Computed values

r2SCAN+rVV10 run on unmodified (001) face of monoclinic-phase HfO₂, etch step *HfBr + HBr(g) → *HfBr-Br + H (on 1 O), where Br is shared with Hf (HBr splitting its H-Br bond; once the site has reacted with 1 HBr), surface area of 1.06 nm² per cell (remark: the surface is metastable, as it has a lower form) finished: length of the new Hf-Br bond in the product = 2.93 Å